Simulation summary

| formula | symmetry | functional | remark | E_f [eV atom⁻¹] |
|---|---|---|---|---|
| ScAlO3 | R3c, rhombohedral | DFT (LDA) | - | -3.69 |
| ordered Cd0.875Mg0.125Se | P3m1, trigonal | LAK | doubtful: it includes the strain energy of another functional's geometry | -0.89 |
| ordered Cs0.5K0.5Br | P-3m1, trigonal | DFT (r2SCAN) | - | -2.06 |
| CeLaFe4 | F-43m, cubic | PET-OMat-S (machine-learned potential) | - | 0.03 |
| HgGaSeTe | P-6m2, hexagonal | r²SCAN+D3(BJ) | doubtful: it includes the strain energy of another functional's geometry | -0.21 |
| Sn2SSe | P21/c | DFT-PBE | doubtful: it includes the strain energy of another functional's geometry | -0.44 |
| LaB12Si | P4/mmm | DFT-PBEsol | - | -0.03 |
| Ru3Co | Pmm2, orthorhombic | PET-OMat-S (machine-learned potential) | - | 0.09 |
| ordered GaP0.6As0.4 | R3m, rhombohedral | AM05 | doubtful: it includes the strain energy of another functional's geometry | -0.36 |
| BiSbTe2 | P3m1, trigonal | vdW-DF-cx | doubtful: it includes the strain energy of another functional's geometry | -0.17 |
| SnWO5 | I4mm, tetragonal | DFT-PBE | doubtful: it includes the strain energy of another functional's geometry | -1.72 |
| Cu2AlGaO4 | P-3m1, trigonal | DFT-PBEsol | - | -1.77 |